First-principles data

| crystal | system | theory | remark | result |
|---|---|---|---|---|
| the aqueous equilibrium [SiF5(OH)]²⁻ + HF ⇌ [SiF6]²⁻ + H2O | - | PBE0-D3(BJ)/SMD//B3LYP-D4 with no outer waters | not checked against measurements, and ωB97M-V/SMD's mean absolute error on binding constants is 8.1 log units | log10 of the equilibrium constant at 25 °C 11.2 |
| [MoO3F2(H2O)]²⁻ + HF ⇌ [MoO2F3(OH)]²⁻ + H2O in water | - | PBE0-D3(BJ)/SMD//B3LYP-D4 with no outer waters | not checked against measurements, and ωB97M-V/SMD's mean absolute error on binding constants is 8.1 log units | log10 of the equilibrium constant at 25 °C 6.8 |
| binding of neutral HF to [HfF(OH)3(H2O)3] in water yielding [HfF2(OH)2(H2O)2] and 2 H2O | - | ωB97M-V/SMD//B3LYP-D4 with 12 explicit outer waters | not checked against measurements, and ωB97M-V/SMD's mean absolute error on binding constants is 1.8 log units | log10 of the equilibrium constant at 25 °C 6.7; standard Gibbs energy of reaction at 25 °C -38.0 kJ/mol |
| complexation of aqueous [Hf(OH)4(H2O)2] by H3PO4 to form [Hf(HPO4)(OH)2(H2O)3] with loss of H2O | ligand, in any protonation state: phosphate | DLPNO-CCSD(T)/CBS//B3LYP-D4 plus ωB97M-V/SMD solvation with no outer waters | not checked against measurements, and ωB97M-V/SMD's mean absolute error on binding constants is 8.1 log units | log10 of the equilibrium constant at 25 °C 11.4 |
| [MoO4]²⁻ + C6H8O7 ⇌ [MoO2(C6H5O7)(OH)]²⁻ + H2O in water | ligand, in any protonation state: citrate | ωB97M-V/SMD//B3LYP-D4 with no outer waters | not checked against measurements, and ωB97M-V/SMD's mean absolute error on binding constants is 8.1 log units | log10 of the equilibrium constant at 25 °C 14.1; standard Gibbs energy of reaction at 25 °C -80.4 kJ/mol |
| substitution step from [MoO(OH)4]⁻ to [MoOF(OH)3]⁻ in water (HF consumed, H2O released) | - | PBE0-D3(BJ)/SMD//B3LYP-D4 with no outer waters | not checked against measurements, and ωB97M-V/SMD's mean absolute error on binding constants is 8.1 log units | log10 of the equilibrium constant at 25 °C 8.0 |
| aqueous equilibrium [MoO3(OH)]⁻ + C6H5NO2 ⇌ [MoO3(C6H4NO2)(H2O)]⁻ | ligand, in any protonation state: picolinate | ωB97M-V/C-PCM//B3LYP-D4 with no outer waters | not checked against measurements, and ωB97M-V/SMD's mean absolute error on binding constants is 8.1 log units | log10 of the equilibrium constant at 25 °C 3.8 |
| aqueous equilibrium [VO2F2]⁻ + HF + H2O ⇌ [VOF3(OH)(H2O)]⁻ | - | ωB97M-V/SMD//B3LYP-D4 with no outer waters | not checked against measurements, and ωB97M-V/SMD's mean absolute error on binding constants is 8.1 log units | log10 of the equilibrium constant at 25 °C -1.2; standard Gibbs energy of reaction at 25 °C 7.0 kJ/mol |